- Fe2Co in I4/mmm, pressurized to 16 GPa: OFR2 density of states N(E) averaged over approximately E_F ± 0.2 eV 0.472 states/eV per atom, average band velocity magnitude at E_F 4.794 10⁵ m/s, degree of spin polarisation around E_F -44.71 %, largest local magnetic moment (spin contribution) 2.609 Bohr magnetons
- SrCd2TeO6 in R-3: HSE06 hybrid DFT formation energy -1.52 eV/atom
- Co2HfSi2 in I4/mmm, +0.75% biaxial strain parallel to (100): HSE06 hybrid DFT density of states N(E) averaged over approximately E_F ± 0.2 eV 0.287 states/eV per atom, energy relative to the unstrained structure 1.687 meV/atom, average in-plane stress (σ_xx + σ_yy)/2 (tensile > 0) 2.861 GPa
- CsAg2RhCl6 in R-3: MACE-MPA-0 (machine-learned potential) lowest q = 0 optical phonon frequency ν_opt (minus sign if imaginary) 33.99 cm⁻¹
- ScTiN in P3m1, lattice parameters set to ScZrN values: PBEsol+DMFT calculated electronic band gap 0.00 eV
- GeSb2Se2Te2 in R-3m, +1% biaxial strain in the (10-10) plane: DFT (PBEsol) cell volume per atom 26.6 A^3/atom
- MgPb3Se3Te in R3m: DFT (PBEsol) bulk modulus B 28 GPa
- ordered Cd0.8Mg0.2Se0.2Te0.8 in I-4m2: r2SCAN meta-GGA formation energy -0.70 eV/atom